DFT results

Q: What does PBEsol+D3(BJ) give for Si substituting for Ga in In3GaSe3S (P3m1) (1 in 4) (remark: doubtful)?
A: The total magnetization of the cell is 0.200 μB and the largest single-site spin moment (m$_{max}$) is 0.019 μB.